second intermediate in the aqueous cleavage of the Zr-O bond of the ZrO2 model cluster Zr(OH)3-OZr(OH)3 by H2O2 with no O-O bond scission, 3 further explicit waters, etchant at 1 mol/L, a path on which the metal first binds the new group; at this point: with the bond whole and a new group other than water on the metal | B3LYP-D4/C-PCM | Zr-O distance (bond to the leaving group): 2.176 Å